Relaxed structures from a DFT study of Ru on W's site beside an adatom of H in free-standing monolayer 2H-WS2

They can include metastable forms and reference structures, such as a clean host or a free molecule. Learned potentials proposed many of the starting structures, and made any amorphous part.

A slab (HRuS72W35, charge -1, net moment 2 μB), relaxed in HSE06:
109
Lattice="18.9535 0 0 -9.4768 16.4142 0 0 0 19" pbc="T T F"
S -0.02 1.943 7.333
S -7.805 15.425 7.333
S 3.165 1.827 7.378
S 6.33 1.822 7.401
S 9.486 1.822 7.427
S -1.597 4.583 7.418
S 1.583 4.611 7.383
S 4.743 4.571 7.401
S 7.903 4.563 7.421
S 11.059 4.558 7.437
S 14.211 4.553 7.445
S -3.164 7.3 7.43
S -0.003 7.315 7.415
S 3.163 7.316 7.415
S 6.322 7.304 7.427
S 9.477 7.298 7.437
S 12.634 7.294 7.438
S -4.736 10.024 7.43
S -1.575 10.033 7.425
S 1.585 10.042 7.428
S 4.742 10.043 7.441
S 11.048 10.03 7.445
S -6.306 12.739 7.418
S -3.143 12.753 7.415
S 0.013 12.766 7.428
S -4.692 15.479 7.383
S -1.56 15.495 7.415
S 1.592 15.499 7.441
S 12.638 1.817 7.453
S 15.777 1.793 7.476
S 7.893 10.036 7.453
S 3.174 12.775 7.456
S 6.328 12.784 7.482
S 9.441 12.766 7.476
S 4.759 15.502 7.482
S 7.983 15.551 7.659
Ru 0.318 0.184 8.768
W 4.737 2.735 8.943
W 1.567 2.783 8.916
W -6.284 16.379 8.916
W 7.896 2.734 8.972
W 11.052 2.735 8.997
W 14.208 2.738 9.016
W 17.347 2.766 8.976
W -3.16 5.483 8.991
W 0.003 5.489 8.964
W 3.16 5.484 8.96
W 6.316 5.47 8.972
W 9.475 5.47 8.988
W 12.633 5.473 8.997
W -4.737 8.208 8.993
W -1.58 8.213 8.983
W 1.58 8.215 8.978
W 4.737 8.208 8.985
W 7.895 8.203 8.997
W 11.056 8.204 8.997
W -6.308 10.936 8.991
W -3.154 10.939 8.983
W 0.002 10.944 8.986
W 3.156 10.941 9
W 6.308 10.937 9.017
W 9.476 10.935 9.016
W 11.068 13.639 8.976
W -4.721 13.672 8.964
W -1.573 13.674 8.978
W 1.577 13.676 9
W 4.734 13.676 9.039
W -3.148 16.409 8.96
W 0.001 16.412 8.985
W 3.15 16.408 9.017
W 15.743 0.007 9.092
W 7.879 13.63 9.092
S 0.003 1.815 10.454
S 3.142 1.813 10.468
S 6.303 1.822 10.514
S 9.463 1.823 10.542
S 4.729 4.547 10.514
S -1.567 4.578 10.535
S 1.582 4.562 10.511
S 7.887 4.553 10.534
S -3.153 7.303 10.549
S 0.003 7.299 10.534
S 3.155 7.29 10.533
S 6.31 7.283 10.542
S -4.729 10.031 10.549
S -1.577 10.032 10.543
S 1.573 10.026 10.547
S -6.295 12.768 10.535
S -3.154 12.767 10.534
S -0.008 12.763 10.547
S -7.904 15.509 10.453
S -4.735 15.503 10.511
S -1.586 15.501 10.533
S 12.619 1.829 10.567
S 15.798 1.867 10.582
S 11.049 4.561 10.551
S 14.214 4.574 10.558
S 9.475 7.288 10.551
S 12.638 7.296 10.553
S 4.725 10.014 10.559
S 7.894 10.013 10.567
S 11.069 10.022 10.558
S 6.283 12.719 10.611
S 9.516 12.747 10.582
S 3.138 12.754 10.57
S 1.558 15.499 10.559
S 4.68 15.496 10.611
S 7.817 15.456 10.776
H 6.929 14.943 11.667

A slab (HRuS72W35, charge -1), relaxed in HSE06:
109
Lattice="18.9535 0 0 -9.4768 16.4142 0 0 0 19" pbc="T T F"
S -7.691 15.385 7.666
S -0.059 1.805 7.845
S 3.161 1.821 7.785
S 6.332 1.83 7.791
S 9.478 1.833 7.821
S -1.608 4.544 7.843
S 1.562 4.541 7.821
S 4.732 4.57 7.81
S 7.894 4.581 7.82
S 11.044 4.579 7.84
S -3.162 7.285 7.843
S -0.002 7.274 7.839
S 3.158 7.292 7.832
S 6.318 7.319 7.834
S 9.468 7.324 7.841
S 12.623 7.313 7.845
S -4.725 10.014 7.829
S -1.561 10.008 7.828
S 1.595 10.022 7.837
S 11.041 10.06 7.847
S -6.278 12.725 7.815
S -3.113 12.731 7.8
S 0.03 12.749 7.824
S -4.627 15.46 7.754
S -1.534 15.486 7.799
S 1.59 15.497 7.837
S 12.609 1.831 7.861
S 15.716 1.818 7.907
S 14.191 4.571 7.862
S 4.75 10.052 7.853
S 7.902 10.076 7.866
S 3.185 12.778 7.869
S 6.34 12.832 7.917
S 9.428 12.838 7.891
S 4.742 15.521 7.902
S 7.979 15.653 8.165
Ru -9.002 16.409 9.213
W 4.742 2.728 9.345
W -4.678 13.659 9.348
W -6.21 16.349 9.294
W -3.114 16.406 9.342
W 9.478 0 9.377
W 12.597 -0.001 9.426
W 1.544 2.707 9.358
W 7.889 2.744 9.366
W 17.262 2.75 9.428
W 11.027 2.752 9.399
W 14.158 2.762 9.439
W -0.008 5.446 9.394
W 3.149 5.455 9.378
W 6.309 5.48 9.377
W 9.463 5.491 9.39
W 12.612 5.496 9.406
W 15.788 5.477 9.412
W -4.736 8.208 9.399
W -1.577 8.194 9.395
W 1.58 8.195 9.392
W 4.735 8.21 9.395
W 7.892 8.229 9.403
W 11.047 8.233 9.402
W -6.297 10.931 9.39
W -3.137 10.927 9.38
W 0.012 10.929 9.389
W 3.159 10.94 9.409
W 6.316 10.962 9.429
W 9.486 10.986 9.423
W -7.828 13.699 9.361
W -1.555 13.664 9.367
W 1.578 13.675 9.402
W 15.664 0.066 9.548
W 4.726 13.696 9.462
W 7.877 13.73 9.516
S -0.061 1.716 10.87
S 3.167 1.78 10.875
S 6.312 1.817 10.907
S 9.446 1.828 10.938
S 1.573 4.508 10.935
S 4.731 4.538 10.921
S 7.88 4.563 10.934
S 0.003 7.274 10.948
S 3.155 7.274 10.944
S 6.311 7.295 10.948
S -1.568 10.019 10.947
S -6.262 12.767 10.918
S -3.129 12.755 10.928
S -0.002 12.754 10.946
S -7.753 15.499 10.885
S -4.668 15.484 10.898
S -1.569 15.493 10.923
S 12.57 1.84 10.98
S 15.71 1.908 11.037
S -1.586 4.566 10.979
S 11.028 4.579 10.956
S 14.181 4.603 10.976
S -3.158 7.3 10.962
S 9.467 7.311 10.955
S 12.624 7.319 10.959
S -4.717 10.032 10.95
S 1.578 10.014 10.955
S 4.731 10.021 10.967
S 7.907 10.049 10.972
S 11.068 10.055 10.963
S 6.291 12.743 11.022
S 3.133 12.753 10.98
S 9.526 12.828 10.979
S 1.537 15.498 10.962
S 4.609 15.505 11.051
H 8.7 16.089 11.177
S 7.538 15.409 11.334

A slab (HRuS72W35, charge -1), relaxed in HSE06:
109
Lattice="18.9535 0 0 -9.4768 16.4142 0 0 0 19" pbc="T T F"
S -0.027 1.949 7.332
S -7.805 15.416 7.335
S 3.159 1.823 7.382
S 6.326 1.821 7.399
S 9.485 1.822 7.424
S 12.638 1.818 7.449
S -1.598 4.578 7.423
S 1.58 4.612 7.383
S 4.741 4.568 7.399
S 7.902 4.561 7.418
S 11.058 4.557 7.435
S 14.209 4.551 7.445
S -3.166 7.298 7.431
S -0.006 7.314 7.414
S 3.162 7.316 7.412
S 6.32 7.303 7.424
S 9.476 7.297 7.435
S 12.633 7.293 7.438
S -4.74 10.023 7.431
S -1.578 10.032 7.424
S 1.584 10.041 7.424
S 4.743 10.043 7.436
S 7.893 10.035 7.45
S 11.046 10.029 7.445
S -6.311 12.741 7.424
S -3.146 12.752 7.415
S 0.011 12.765 7.425
S -4.694 15.476 7.384
S -1.561 15.494 7.412
S 1.593 15.499 7.436
S 15.78 1.796 7.478
S 3.174 12.775 7.45
S 6.331 12.785 7.478
S 9.445 12.766 7.478
S 4.762 15.503 7.478
S 8.025 15.575 7.688
Ru 0.364 0.213 8.79
W 4.736 2.734 8.942
W 1.554 2.785 8.919
W -6.289 16.367 8.92
W 7.894 2.732 8.97
W 11.051 2.734 8.994
W 14.205 2.737 9.016
W 17.351 2.764 8.985
W -3.163 5.481 8.993
W 0.002 5.491 8.966
W 3.16 5.484 8.958
W 6.313 5.469 8.969
W 9.474 5.469 8.986
W 12.632 5.472 8.997
W -4.739 8.206 8.993
W -1.581 8.213 8.983
W 1.578 8.215 8.975
W 4.736 8.209 8.981
W 7.894 8.202 8.994
W 11.055 8.203 8.997
W -6.312 10.934 8.993
W -3.155 10.939 8.983
W 0.001 10.943 8.983
W 3.156 10.942 8.995
W 6.31 10.937 9.012
W 9.472 10.932 9.016
W 11.068 13.642 8.986
W -4.721 13.67 8.967
W -1.573 13.673 8.976
W 1.578 13.676 8.995
W 4.734 13.675 9.034
W -3.147 16.408 8.958
W 0.001 16.411 8.981
W 3.15 16.409 9.012
W 15.753 0.002 9.086
W 7.879 13.639 9.087
S 0.005 1.836 10.477
S 3.139 1.812 10.467
S 6.301 1.821 10.512
S 9.461 1.821 10.539
S 4.728 4.546 10.512
S -1.568 4.581 10.539
S 1.583 4.567 10.512
S 7.885 4.552 10.531
S 11.047 4.559 10.55
S -3.155 7.302 10.549
S 0.003 7.301 10.534
S 3.155 7.292 10.53
S 6.308 7.282 10.539
S 9.472 7.287 10.55
S -4.73 10.03 10.55
S -1.577 10.032 10.542
S 1.574 10.026 10.544
S -6.294 12.765 10.54
S -3.153 12.766 10.535
S -0.007 12.763 10.544
S -7.887 15.5 10.477
S -4.731 15.501 10.513
S -1.584 15.5 10.53
S 12.617 1.827 10.566
S 15.797 1.863 10.581
S 14.211 4.571 10.56
S 12.636 7.295 10.554
S 4.725 10.015 10.554
S 7.891 10.012 10.566
S 11.064 10.02 10.56
S 6.284 12.72 10.605
S 9.511 12.747 10.582
S 3.139 12.755 10.565
S 1.559 15.498 10.554
S 4.682 15.496 10.605
S 7.822 15.457 10.778
H 6.933 14.945 11.668

A slab (HRuS72W35, charge -2, net moment 1 μB), relaxed in r2SCAN+rVV10:
109
Lattice="19.0199 0 0 -9.5099 16.4717 0 0 0 19" pbc="T T F"
S -0.021 2.034 7.294
S 3.166 1.829 7.402
S 6.344 1.819 7.429
S -1.603 4.621 7.434
S 4.759 4.582 7.419
S 7.931 4.567 7.444
S 1.595 4.668 7.386
S 6.342 7.322 7.447
S -0.005 7.364 7.429
S 3.177 7.359 7.429
S -1.585 10.08 7.447
S 1.589 10.09 7.448
S -6.331 12.777 7.435
S -3.165 12.804 7.447
S -7.885 15.464 7.393
S -4.736 15.535 7.417
S -1.574 15.549 7.444
S 9.521 1.82 7.454
S 12.694 1.814 7.48
S 15.857 1.787 7.502
S 11.103 4.562 7.462
S 14.268 4.558 7.466
S -3.175 7.333 7.45
S 9.513 7.31 7.46
S 12.683 7.309 7.462
S 11.09 10.048 7.472
S -4.756 10.059 7.456
S 4.759 10.082 7.461
S 7.914 10.052 7.476
S 0.009 12.818 7.454
S 3.189 12.823 7.483
S 6.357 12.823 7.508
S 9.474 12.77 7.501
S 4.791 15.548 7.508
S 1.603 15.552 7.469
S 8.094 15.618 7.767
Ru 0.393 0.355 8.815
W 1.555 2.842 8.923
W 4.744 2.743 8.969
W 7.921 2.734 9.001
W 11.098 2.735 9.026
W 14.274 2.738 9.042
W -1.581 2.796 8.99
W -3.169 5.509 9.014
W 0.006 5.535 8.98
W 3.176 5.523 8.977
W 6.335 5.483 8.996
W 9.511 5.478 9.015
W 12.684 5.481 9.024
W -4.753 8.234 9.02
W 4.754 8.241 9.008
W 7.921 8.216 9.023
W 11.099 8.215 9.025
W -1.586 8.253 9.007
W 1.585 8.256 8.999
W 9.501 10.943 9.048
W -6.329 10.974 9.023
W -3.169 10.98 9.013
W 0.001 10.99 9.013
W 3.167 10.982 9.027
W 6.327 10.97 9.045
W 11.095 13.615 9.016
W -4.755 13.719 9
W -1.583 13.724 9.01
W 1.583 13.724 9.031
W -6.343 16.419 8.954
W -3.171 16.461 8.994
W 0 16.464 9.017
W 3.174 16.458 9.048
W 7.922 13.635 9.128
W 4.759 13.718 9.072
W 6.308 16.457 9.121
S 3.134 1.83 10.493
S 6.314 1.826 10.546
S 0.021 1.907 10.514
S 1.593 4.613 10.532
S 4.74 4.564 10.539
S -7.996 15.532 10.474
S 9.498 1.824 10.575
S 12.678 1.829 10.599
S 15.886 1.863 10.601
S -1.566 4.611 10.556
S 7.913 4.562 10.563
S 11.094 4.566 10.582
S 14.274 4.58 10.588
S -3.161 7.332 10.578
S 0.004 7.34 10.56
S 3.166 7.328 10.559
S 6.328 7.3 10.57
S 9.509 7.3 10.582
S 12.687 7.31 10.585
S 4.739 10.047 10.59
S 7.912 10.025 10.602
S 11.11 10.035 10.592
S -4.747 10.062 10.583
S -1.584 10.074 10.575
S 1.578 10.067 10.577
S 9.543 12.741 10.628
S -6.318 12.799 10.59
S -3.172 12.814 10.568
S -0.009 12.811 10.582
S 3.152 12.799 10.603
S 4.713 15.544 10.648
S -4.778 15.559 10.551
S -1.598 15.555 10.57
S 1.569 15.552 10.593
S 6.307 12.749 10.651
S 7.887 15.496 10.797
H 7.008 14.992 11.706

A slab (HRuS72W35, charge -2, net moment 1 μB), relaxed in r2SCAN+rVV10:
109
Lattice="19.0199 0 0 -9.5099 16.4717 0 0 0 19" pbc="T T F"
S -7.746 15.441 7.695
S 3.181 1.83 7.797
S 6.358 1.831 7.812
S 9.52 1.831 7.841
S -0.054 1.91 7.797
S -1.609 4.593 7.837
S 1.581 4.604 7.81
S 4.756 4.587 7.822
S 7.929 4.586 7.838
S -0.003 7.324 7.843
S 3.172 7.334 7.838
S 6.343 7.337 7.849
S -4.748 10.053 7.848
S -1.573 10.054 7.843
S 1.595 10.067 7.849
S -6.31 12.774 7.836
S -3.133 12.782 7.824
S 0.024 12.798 7.842
S -4.655 15.516 7.778
S -1.541 15.54 7.822
S 12.669 1.823 7.877
S 15.801 1.804 7.912
S 11.093 4.582 7.857
S 14.251 4.575 7.872
S -3.176 7.319 7.854
S 9.506 7.337 7.859
S 12.673 7.328 7.86
S 4.759 10.081 7.865
S 7.921 10.091 7.881
S 11.081 10.081 7.866
S 3.189 12.818 7.885
S 6.342 12.844 7.913
S 9.469 12.851 7.911
S 1.604 15.547 7.857
S 4.775 15.557 7.915
S 8.076 15.675 8.218
Ru 0.543 0.175 9.219
W 1.554 2.776 9.35
W -6.246 16.399 9.32
W 4.759 2.74 9.362
W 7.924 2.745 9.39
W 11.081 2.75 9.42
W 17.34 2.798 9.423
W -3.169 5.501 9.423
W -0.002 5.491 9.397
W 3.166 5.496 9.387
W 6.335 5.494 9.395
W 9.505 5.498 9.411
W 12.668 5.502 9.424
W -4.754 8.237 9.418
W -1.585 8.234 9.409
W 1.585 8.235 9.405
W 4.75 8.237 9.412
W 7.921 8.245 9.423
W 11.091 8.246 9.422
W -6.323 10.971 9.413
W -3.154 10.969 9.403
W 0.007 10.973 9.409
W 3.165 10.975 9.428
W 6.324 10.987 9.449
W 9.511 10.998 9.445
W -7.872 13.711 9.394
W -4.707 13.709 9.376
W -1.564 13.713 9.393
W 1.581 13.719 9.424
W -3.128 16.46 9.37
W 0.008 16.466 9.403
W 3.151 16.458 9.447
W 14.232 2.753 9.451
W 4.745 13.728 9.479
W 7.875 13.692 9.54
W 15.754 0.032 9.551
S -0.04 1.803 10.877
S 3.169 1.804 10.889
S 6.332 1.823 10.933
S 1.585 4.559 10.947
S 4.746 4.558 10.939
S -7.808 15.535 10.919
S -4.7 15.543 10.93
H 8.826 16.091 10.904
S 9.49 1.829 10.965
S 12.639 1.836 11.001
S 15.807 1.89 11.036
S -1.581 4.602 10.991
S 7.912 4.572 10.958
S 11.079 4.584 10.979
S 14.248 4.603 10.992
S -3.167 7.328 10.981
S 0.004 7.314 10.964
S 3.165 7.309 10.964
S 6.332 7.313 10.971
S 9.504 7.324 10.979
S 12.676 7.332 10.983
S 4.739 10.047 10.991
S -4.739 10.066 10.976
S -1.577 10.059 10.971
S 1.578 10.052 10.979
S 7.925 10.065 10.998
S 11.105 10.073 10.988
S -6.293 12.808 10.955
S -3.147 12.802 10.956
S -0.005 12.799 10.974
S 3.141 12.793 11.004
S 9.556 12.835 11.006
S -1.574 15.547 10.953
S 1.556 15.548 10.989
S 6.287 12.759 11.066
S 4.661 15.548 11.069
S 7.666 15.45 11.305

A slab (HRuS72W35, charge +1), relaxed in HSE06:
109
Lattice="18.9535 0 0 -9.4768 16.4142 0 0 0 19" pbc="T T F"
S 3.166 1.827 7.339
S -0.015 1.875 7.331
S -7.86 15.462 7.331
S 6.331 1.826 7.361
S 9.49 1.827 7.383
S 12.652 1.825 7.409
S 15.797 1.784 7.442
S 14.218 4.548 7.405
S -1.589 4.564 7.387
S 1.581 4.586 7.351
S 4.748 4.568 7.361
S 7.909 4.565 7.378
S 11.065 4.56 7.395
S -3.162 7.295 7.391
S 0 7.305 7.375
S 3.166 7.305 7.373
S 6.329 7.304 7.383
S 9.482 7.301 7.395
S 12.636 7.294 7.398
S -4.74 10.027 7.391
S -1.577 10.032 7.383
S 1.587 10.038 7.383
S 4.749 10.041 7.395
S 7.907 10.043 7.409
S 11.049 10.038 7.405
S -6.318 12.755 7.386
S -3.15 12.76 7.375
S 0.011 12.769 7.383
S 3.174 12.774 7.403
S 6.337 12.788 7.446
S 9.444 12.787 7.442
S -4.714 15.489 7.351
S -1.566 15.502 7.373
S 1.594 15.505 7.395
S 4.767 15.507 7.446
S 7.918 15.513 7.522
Ru 0.122 0.07 8.774
W 6.321 0.003 8.921
W 9.478 0.003 8.941
W 1.572 2.749 8.888
W 4.74 2.736 8.908
W 7.9 2.737 8.932
W 0.006 5.479 8.928
W 3.164 5.472 8.921
W 6.321 5.471 8.932
W 9.48 5.472 8.948
W -1.576 8.209 8.942
W 1.583 8.208 8.935
W 4.743 8.206 8.941
W -3.155 10.943 8.942
W 0.003 10.944 8.941
W -4.728 13.679 8.928
W -1.576 13.68 8.935
W -6.309 16.399 8.888
W 12.632 0.005 8.97
W -1.568 2.743 8.952
W 11.06 2.738 8.955
W 14.223 2.734 8.978
W -3.158 5.474 8.953
W 12.639 5.471 8.958
W -4.736 8.207 8.953
W 7.902 8.208 8.955
W 11.058 8.209 8.958
W -6.314 10.941 8.953
W 3.161 10.943 8.952
W 6.322 10.935 8.97
W 9.48 10.949 8.978
W -7.884 13.683 8.952
W 1.581 13.679 8.952
W 4.732 13.674 8.989
W 7.884 13.69 9.05
W 6.321 16.395 9.05
S 0.009 1.768 10.412
S 3.148 1.816 10.446
S -7.94 15.537 10.412
S 6.309 1.825 10.479
S 9.469 1.825 10.501
S 12.629 1.831 10.528
S 15.814 1.85 10.547
S 1.585 4.55 10.474
S 4.736 4.55 10.479
S -1.562 4.573 10.501
S 7.893 4.556 10.496
S 11.054 4.561 10.513
S 14.22 4.57 10.522
S -3.151 7.3 10.509
S 0.008 7.295 10.495
S 3.16 7.286 10.49
S 6.316 7.286 10.501
S 9.478 7.291 10.513
S 12.64 7.297 10.515
S -4.729 10.034 10.509
S -1.575 10.032 10.5
S 1.578 10.025 10.501
S 4.731 10.015 10.512
S 7.901 10.02 10.528
S 11.069 10.029 10.522
S 6.289 12.723 10.549
S -6.296 12.774 10.501
S -3.154 12.772 10.494
S -0.005 12.766 10.501
S 3.14 12.755 10.525
S 9.51 12.769 10.547
S -4.744 15.51 10.474
S -1.586 15.506 10.49
S 1.563 15.502 10.512
S 4.687 15.498 10.549
S 7.752 15.417 10.821
H 6.831 14.884 11.669

A slab (HRuS72W35, net moment 1 μB), relaxed in HSE06:
109
Lattice="18.9535 0 0 -9.4768 16.4142 0 0 0 19" pbc="T T F"
S -0.004 1.972 7.315
S 3.163 1.823 7.384
S 6.328 1.819 7.406
S 9.493 1.819 7.428
S 11.07 4.549 7.436
S 14.225 4.543 7.442
S -1.59 4.589 7.418
S 1.591 4.626 7.375
S 4.75 4.567 7.398
S 7.911 4.555 7.42
S -3.163 7.304 7.429
S -0.002 7.326 7.408
S 3.168 7.32 7.408
S 6.328 7.296 7.423
S 9.485 7.287 7.437
S 12.641 7.286 7.439
S -4.743 10.03 7.435
S -1.582 10.043 7.425
S 1.585 10.049 7.424
S 4.746 10.038 7.435
S 11.053 10.02 7.45
S -6.329 12.754 7.434
S -3.161 12.766 7.425
S 0.007 12.774 7.429
S -7.897 15.465 7.401
S -4.736 15.491 7.406
S -1.573 15.502 7.422
S 1.599 15.503 7.44
S 12.661 1.815 7.451
S 15.811 1.773 7.474
S 7.9 10.022 7.452
S 9.446 12.744 7.486
S 3.177 12.776 7.45
S 6.334 12.768 7.481
S 4.784 15.499 7.488
S 7.984 15.501 7.624
Ru 0.162 0.24 8.802
W 4.737 2.737 8.948
W 1.574 2.798 8.913
W -6.333 16.396 8.944
W 6.312 0 8.969
W 9.48 -0.001 8.987
W 7.901 2.729 8.975
W 11.067 2.729 8.996
W 14.238 2.728 9.013
W -1.55 2.762 8.97
W -3.157 5.483 8.989
W 0.01 5.503 8.958
W 3.169 5.489 8.955
W 6.322 5.465 8.971
W 9.484 5.46 8.989
W 12.646 5.461 8.997
W -4.735 8.208 8.994
W -1.578 8.219 8.98
W 1.582 8.22 8.972
W 4.742 8.205 8.98
W 7.9 8.191 8.996
W 11.063 8.192 9
W -6.316 10.937 9
W -3.16 10.946 8.987
W 3.16 10.942 8.995
W 6.314 10.922 9.014
W 9.477 10.915 9.024
W 0.001 10.95 8.984
W 11.042 13.635 9.006
W -4.743 13.68 8.98
W -1.58 13.681 8.982
W 1.582 13.679 8.997
W 4.742 13.667 9.035
W 3.167 16.411 9.013
W 7.886 13.608 9.101
W 6.34 16.386 9.082
S 0.037 1.847 10.462
S 3.137 1.83 10.482
S 6.304 1.825 10.521
S 9.473 1.821 10.544
S 7.894 4.548 10.536
S -1.557 4.584 10.527
S 1.59 4.584 10.508
S 4.734 4.551 10.515
S -3.149 7.304 10.548
S 0.007 7.308 10.531
S 3.159 7.295 10.528
S 6.313 7.276 10.541
S -1.578 10.038 10.542
S 1.575 10.03 10.543
S -3.162 12.774 10.54
S -0.007 12.769 10.546
S -7.971 15.519 10.469
S -4.762 15.514 10.523
S -1.591 15.507 10.536
S 12.644 1.826 10.565
S 15.841 1.843 10.572
S 11.061 4.552 10.552
S 14.231 4.562 10.558
S 9.48 7.276 10.553
S 12.646 7.285 10.555
S -4.731 10.031 10.553
S 4.726 10.007 10.555
S 7.893 9.995 10.572
S 11.072 10.006 10.567
S 6.279 12.698 10.61
S 9.508 12.716 10.603
S -6.306 12.767 10.555
S 3.142 12.755 10.568
S 1.57 15.501 10.556
S 4.711 15.496 10.592
S 7.806 15.4 10.821
H 6.892 14.883 11.685

A slab (HRuS72W35, net moment 1 μB), relaxed in HSE06:
109
Lattice="18.9535 0 0 -9.4768 16.4142 0 0 0 19" pbc="T T F"
S -7.774 15.421 7.315
S -0.035 1.839 7.4
S 3.158 1.823 7.383
S 6.327 1.826 7.398
S 9.479 1.828 7.423
S -1.599 4.552 7.433
S 1.569 4.563 7.405
S 4.737 4.566 7.406
S 7.897 4.569 7.419
S 11.051 4.566 7.436
S 14.201 4.558 7.449
S -3.165 7.287 7.434
S -0.004 7.289 7.424
S 3.159 7.297 7.421
S 6.32 7.308 7.427
S 9.472 7.308 7.435
S 12.627 7.3 7.438
S -4.735 10.019 7.428
S -1.573 10.019 7.424
S 1.587 10.029 7.428
S 4.746 10.043 7.44
S 11.044 10.043 7.441
S -6.3 12.739 7.417
S -3.136 12.745 7.408
S 0.015 12.758 7.423
S 3.173 12.773 7.449
S -4.677 15.475 7.375
S -1.556 15.494 7.408
S 1.587 15.501 7.435
S 12.626 1.827 7.451
S 15.757 1.804 7.486
S 7.9 10.053 7.451
S 6.335 12.803 7.488
S 9.439 12.802 7.473
S 4.745 15.511 7.481
S 7.937 15.574 7.624
Ru 0.286 0.017 8.801
W 1.554 2.728 8.943
W 4.736 2.73 8.948
W -6.269 16.374 8.913
W 9.474 0 8.98
W 12.613 0.002 9.013
W 7.891 2.738 8.97
W 11.041 2.742 8.996
W 14.188 2.746 9.023
W 17.327 2.741 9.005
W -0.003 5.463 8.979
W 3.153 5.462 8.968
W 6.312 5.473 8.974
W 9.468 5.479 8.988
W 12.623 5.48 8.999
W 15.788 5.472 8.999
W -1.58 8.2 8.986
W 1.578 8.201 8.981
W 4.736 8.206 8.986
W 7.894 8.216 8.995
W 11.05 8.217 8.996
W 14.214 8.205 8.993
W -6.31 10.935 8.988
W -3.15 10.934 8.98
W 0.004 10.935 8.983
W 3.158 10.94 8.996
W 6.317 10.947 9.012
W 9.479 10.962 9.012
W -7.863 13.687 8.97
W -4.709 13.667 8.958
W -1.57 13.671 8.972
W 1.577 13.676 8.994
W 4.727 13.683 9.034
W -3.141 16.41 8.954
W 15.726 0.021 9.1
W 7.882 13.707 9.082
S -0.025 1.748 10.468
S 3.15 1.798 10.481
S 6.306 1.82 10.515
S 9.455 1.825 10.54
S 1.575 4.529 10.523
S 4.73 4.543 10.52
S 7.883 4.558 10.535
S 0.002 7.284 10.539
S 3.154 7.279 10.535
S 6.31 7.289 10.543
S -4.728 10.031 10.547
S -1.575 10.024 10.541
S 1.575 10.019 10.545
S -6.288 12.77 10.527
S -3.147 12.762 10.531
S -0.005 12.759 10.542
S -7.861 15.518 10.461
S -4.715 15.495 10.508
S -1.582 15.498 10.528
S 12.6 1.834 10.571
S 15.764 1.872 10.602
S -1.576 4.565 10.554
S 11.039 4.568 10.552
S 14.199 4.581 10.565
S -3.158 7.297 10.552
S 9.47 7.299 10.551
S 12.629 7.305 10.554
S 4.73 10.019 10.555
S 7.901 10.033 10.565
S 11.063 10.039 10.558
S 6.296 12.741 10.591
S 3.138 12.754 10.567
S 9.514 12.793 10.571
S 1.55 15.499 10.555
S 4.658 15.498 10.609
S 7.761 15.47 10.821
H 6.857 14.938 11.685

A slab (HRuS72W35, charge -1), relaxed in HSE06:
109
Lattice="18.9535 0 0 -9.4768 16.4142 0 0 0 19" pbc="T T F"
S -0.007 2.061 7.29
S 3.151 1.82 7.418
S 6.319 1.811 7.447
S -1.597 4.62 7.442
S 4.746 4.564 7.428
S 1.595 4.671 7.39
S 3.166 7.338 7.436
S -0.007 7.353 7.434
S 9.492 1.811 7.469
S 12.67 1.806 7.493
S 15.827 1.759 7.509
S 7.908 4.542 7.456
S 11.072 4.536 7.474
S 14.229 4.536 7.475
S -3.167 7.316 7.461
S 6.322 7.287 7.456
S 9.484 7.271 7.472
S 12.643 7.275 7.475
S -4.748 10.032 7.472
S 4.74 10.04 7.469
S 7.888 9.999 7.487
S 11.056 9.999 7.487
S -1.588 10.058 7.462
S 1.58 10.064 7.459
S -6.34 12.747 7.466
S 9.441 12.691 7.517
S -3.176 12.775 7.471
S 0.001 12.784 7.471
S 3.18 12.782 7.494
S 6.338 12.757 7.52
S -7.95 15.463 7.467
S -4.767 15.494 7.454
S -1.585 15.502 7.467
S 1.602 15.502 7.485
S 4.803 15.493 7.534
S 8.06 15.494 7.74
Ru 0.202 0.397 8.835
W 1.567 2.85 8.926
W 4.726 2.737 8.98
W 7.896 2.721 9.013
W 11.07 2.719 9.035
W 14.252 2.723 9.047
W -1.532 2.788 8.984
W 9.483 5.447 9.024
W -3.16 5.496 9.02
W 0.01 5.531 8.98
W 3.17 5.509 8.979
W 6.316 5.457 9.003
W 12.65 5.451 9.032
W -4.738 8.208 9.029
W -1.582 8.233 9.013
W 1.579 8.234 9.003
W 4.738 8.207 9.012
W 7.895 8.172 9.03
W 11.064 8.173 9.035
W 3.158 10.945 9.033
W 12.636 10.934 9.038
W -3.169 10.951 9.026
W -0.005 10.96 9.022
W 11.009 13.573 9.043
W -4.765 13.682 9.024
W -1.59 13.684 9.026
W 1.58 13.68 9.04
W -6.372 16.39 8.989
W -3.183 16.411 9.013
W 0 16.409 9.03
W 6.304 10.912 9.052
W 9.471 10.878 9.06
W 7.905 13.543 9.147
W 4.752 13.662 9.079
W 3.178 16.405 9.056
W 6.364 16.374 9.122
S 3.114 1.842 10.508
S 0.056 1.927 10.508
S -1.554 4.604 10.549
S 1.591 4.619 10.531
S 4.724 4.552 10.544
S -8.06 15.507 10.479
S 6.289 1.824 10.557
S 9.471 1.817 10.583
S 12.657 1.822 10.601
S 15.869 1.84 10.597
S 7.888 4.541 10.57
S 11.063 4.542 10.587
S 14.239 4.557 10.591
S -3.15 7.312 10.582
S 0.004 7.325 10.561
S 3.155 7.306 10.558
S 6.305 7.266 10.573
S 9.478 7.26 10.588
S 12.649 7.273 10.59
S -4.737 10.03 10.591
S -1.584 10.047 10.58
S 1.571 10.038 10.579
S 4.719 10.002 10.593
S 7.881 9.969 10.608
S 11.074 9.981 10.602
S -6.324 12.759 10.602
S -3.177 12.779 10.58
S -0.012 12.774 10.588
S 3.145 12.755 10.607
S -4.796 15.518 10.567
S -1.602 15.508 10.578
S 1.574 15.501 10.597
S 4.731 15.494 10.634
S 6.277 12.676 10.66
S 9.508 12.653 10.652
S 7.852 15.372 10.835
H 6.94 14.875 11.71
